Computed values

crystal; symmetry; functional; bulk modulus B0 [GPa]
CaTm₂Te₄; P2/m, #10; r2SCAN; 36
Mn₆FeCo; P4/mmm, #123; r2SCAN; 112
BaCuGa; P2₁3, #198; r2SCAN; 46
BaAg₂F₄; Pnma, #62; r2SCAN; 55
LaPtBr; P213; r2SCAN; 42
L12 AgAu3; Pm-3m; r2SCAN+rVV10; 153
Ti₃ZnC₂ MAX phase; -; r2SCAN; 155
U₂Ir₃Ga; P6₃/mmc, #194; r2SCAN; 199
TmPdGa; Pnma, #62; r2SCAN; 110
Sc₂Se₃; Fddd, #70; r2SCAN; 52
Ba2Sn2Bi; P4/mbm; r2SCAN+rVV10; 36
Cd₄TeSeS₂; I4̄2m, #121; r2SCAN; 52
La₆Fe₉Al₄As; I4/mcm, #140; r2SCAN; 63
Hf₃SiO₈; P4̄3m, #215; r2SCAN; 253
NdGaSb₂; I4̄2d, #122; r2SCAN; 65
MnSb2O6; P-31m; r2SCAN; 131
La₂Mn₂Co₁₅; R3̄m, #166; r2SCAN; 135
TaTeS; P2₁/m, #11; r2SCAN+rVV10; 41
KZr4Se8; R-3m; r2SCAN; 21
La₂Y₂As₃S; Cmmm, #65; r2SCAN; 77
InGeTe₃; R3̄, #148; r2SCAN+rVV10; 27
Hf₃SiC₂; P6₃/mmc, #194; r2SCAN; 190
Mg4GeSi; R-3m; r2SCAN; 57
BeHfTe; Cmcm; r2SCAN; 41